At the HSE06 at r²SCAN's lattice level, B_Si-B_Si in α-quartz SiO2 [P3221, trigonal] (C1-symmetric defect with net charge -1) shows a mean B–O distance over 3 neighbors of the defect B with the shorter nearest-O distance of 1.432 Å and a mean B–O distance over 3 neighbors of the defect B with the longer nearest-O distance of 1.435 Å.
At the PBEsol at r²SCAN's lattice level, B_Mg-F_O in B1 MgO (charge state +1, Cs symmetry) shows an average distance between the defect B atom and 3 neighboring O atoms of 1.526 Å and a defect bond length d_F-Mg (shortest) of 2.005 Å.